Simulation summary

Hf₂SnSiO₈ (I4̄m2), neutral V_Sn, 48-site supercell, all Δμ = 0 relative to the elemental phases | WC (remark: doubtful: it includes the strain energy of another functional's geometry) | ΔE_f: 9.29 eV
IrO2 (P42/mnm), neutral B interstitial, 24-atom cell, Ir-rich | DFT-LDA (remark: doubtful: it includes the strain energy of another functional's geometry) | ΔE_f: 0.04 eV
Li₂Ga₂SiGe (P4̄m2), neutral Ge_Ga, 24-site supercell, all Δμ = 0 relative to the elemental phases | SCAN (remark: doubtful: it includes the strain energy of another functional's geometry) | ΔE_f: 1.01 eV
Bi₇AsSe₄ (P3m1), neutral V_Se (site 1 of 4), 36-site supercell, all Δμ = 0 relative to the elemental phases | DFT (r2SCAN) (remark: doubtful: it includes the strain energy of another functional's geometry) | ΔE_f: 0.34 eV
rock-salt YSb (Fm-3m), neutral Li interstitial, 32-atom cell, Y-rich | vdW-DF2 (remark: doubtful: it includes the strain energy of another functional's geometry) | ΔE_f: 0.73 eV
BaSr₂Ti₃O₉ (P3̄m1), neutral V_Ti (site 1 of 2), 30-site supercell, all Δμ = 0 relative to the elemental phases | DFT (PBEsol) | ΔE_f: 15.34 eV
ordered Mg₀.₄Zn₀.₆O (Imm2), neutral V_O (site 2 of 3), 30-site supercell, all Δμ = 0 relative to the elemental phases | DFT (PBEsol) | ΔE_f: 4.82 eV
LuBa₂Cu₃O₆ (P4/mmm), neutral Luᵢ, 48-site supercell, all Δμ = 0 relative to the elemental phases | SevenNet-l3i5 (machine-learned potential) | ΔE_f: -1.09 eV
MgHg₃ZnTe₅ (Imm2), neutral Zn_Hg (site 3 of 3), 30-site supercell, all Δμ = 0 relative to the elemental phases | DFT (PBEsol) | ΔE_f: -0.49 eV
BiTaS₄ (Cm), neutral V_Ta, 36-site supercell, all Δμ = 0 relative to the elemental phases | DFT-LDA (remark: doubtful: it includes the strain energy of another functional's geometry) | ΔE_f: 4.81 eV
YSc₂InN₄ (I4̄m2), neutral V_In, referenced to the elemental phases, 40 atoms per supercell, biaxial ε_∥ = -0.75% in (001) | PET-OMat-S (machine-learned potential) | ΔE_f: 3.59 eV
smithsonite (zinc carbonate) (R3̄c), neutral V_Zn, 40-site supercell, all Δμ = 0 relative to the elemental phases | PBE+D3 (remark: doubtful: it includes the strain energy of another functional's geometry) | ΔE_f: 5.44 eV
ScInCS (P3m1), neutral V_In, 36-site supercell, all Δμ = 0 relative to the elemental phases | PET-OMat-S (machine-learned potential) | ΔE_f: 3.59 eV
beta′-TiNi₂Al, neutral V_Ni, 32-site supercell, all Δμ = 0 relative to the elemental phases | DFT (PBE) | ΔE_f: 1.36 eV
Ge₂SbGaTe₅ (P3m1), neutral Sb_Te (next to 3 Ga), 36-site supercell, all Δμ = 0 relative to the elemental phases | DFT-LDA (remark: doubtful: it includes the strain energy of another functional's geometry) | ΔE_f: 0.66 eV
anti-ReO3 copper(I) nitride, neutral V_Cu, 32-atom host supercell, Cu-rich regime | SevenNet-l3i5 (machine-learned potential) | ΔE_f: 0.16 eV